Calculated properties

SnAl3Hf12 (P4/mmm, No. 123); r²SCAN; states at the Fermi level: 0.72 per eV per atom
In2Pt6B (Fm-3m, No. 225); r²SCAN; states at the Fermi level: 0.50 per eV per atom